Computed values

gas-phase dissociative ionization e⁻ + ZrF4(NMe3) → ZrF4⁺ + NMe3 + 2 e⁻
functional: r²SCAN-D4//ωB97X-D3(BJ)
remark: not checked against measurements
thermochemical threshold at 0 K: 14.58 eV